Calculated properties

formula & space group & system & theory & remark & result \\
\hline
GaO3Si & P-31m, trigonal & +2.25% shear, axes [1-100] and [0001] & r²SCAN & - & hole mass (harmonic mean over directions) 0.604 m_e; energy relative to the unstrained cell 0.679 meV/atom; shear stress 0.962 GPa \\
AlAs2In3Sb2 & P-4m2, tetragonal & - & r²SCAN & doubtful: the gap is so narrow that the bands may be inverted & hole mass (harmonic mean over directions) 0.062 m_e \\
BaNa2GeSSe3 & Cm & +2% biaxial strain in the (001) plane & PBEsol & - & hole mass (harmonic mean over directions) 1.010 m_e; energy relative to the unstrained cell 2.834 meV/atom; mean in-plane stress, positive in tension 1.002 GPa \\
Al5As2Ga2Sb5 & R3m, rhombohedral & - & PBEsol & doubtful: the gap is so narrow that the bands may be inverted & hole mass (harmonic mean over directions) 0.119 m_e \\
C4H12Br4FeP & F-43m, cubic & at 1 GPa & r2SCAN+D3(BJ) & - & hole mass (harmonic mean over directions) 0.991 m_e; largest spin moment on one atom 3.844 μB \\
C5H8S3 & C2/c, monoclinic & - & HSE06+D3 & doubtful & hole mass (harmonic mean over directions) 3.393 m_e \\
BaO8Se2Tl2 & R-3m, rhombohedral & - & LAK & - & hole mass (harmonic mean over directions) 2.589 m_e \\
KRb3Li4Te4 & I4mm & -0.5% biaxial strain in the (001) plane & LDA & - & hole mass (harmonic mean over directions) 0.687 m_e \\
Mg-Nb-Fe-Al compound MgNbFeAl & F-43m, cubic & - & HSE06 & doubtful & hole mass (harmonic mean over directions) 0.627 m_e \\
C13H6S12 & P-1 & - & WC & - & hole mass (harmonic mean over directions) 1.336 m_e \\
CO2 & P42/mnm, tetragonal & at 2 GPa & mBEEF & doubtful & hole mass (harmonic mean over directions) 2.680 m_e \\
BaMg2Hg3O6 (barium magnesium mercury oxide) & C2/m, monoclinic & - & v2-sregTM & - & hole mass (harmonic mean over directions) 2.663 m_e \\
SrZrSbPO8 & Cm & on the lattice of SrZrSbAsO8 & PBEsol & doubtful & hole mass (harmonic mean over directions) 4.495 m_e \\
C2H18HgN2O12S2 & P-1, triclinic & at 1 GPa & r2SCAN+D3(BJ) & doubtful & hole mass (harmonic mean over directions) 3.449 m_e \\
AgC2N3 & Cmcm, orthorhombic & uniaxial strain ε = +2% along [001] & TASK & doubtful & hole mass (harmonic mean over directions) 1.071 m_e \\
C20H18 & C2 & +1.2% biaxial strain in the (001) plane & rVV10 & - & hole mass (harmonic mean over directions) 3.296 m_e; energy relative to the unstrained cell 0.091 meV/atom; mean in-plane stress, positive in tension 0.141 GPa \\